r2SCAN gives an O atom (bonded to 3 In and 1 Zn; 3.13 Å from the defect) at an O vacancy with one H 3.6 Å away (charge -1; as H on metal; the missing O was bonded to 3 In and 1 Zn; the metals nearest to the vacant site are In at 1.7 Å, In at 2.0 Å, In at 2.3 Å, In at 3.5 Å and In at 3.9 Å) in amorphous In-Ga-Zn oxide (In:Ga:Zn = 10:1:1) (remark: not checked against measurements; a learned potential made the glass; it may ionize in a larger cell; metals trap two of the electrons, and in HSE06 such forms are almost never as stable as charge +1; without the cell's charged background, about 0.2 eV higher per unit of positive charge; with the core hole its sign may differ) an initial-state chemical shift of the O 1s binding energy from its mean in the defect-free film of -0.25 eV and an O 1s binding energy shift in the initial-state approximation, relative to the same atom without the defect of -0.01 eV.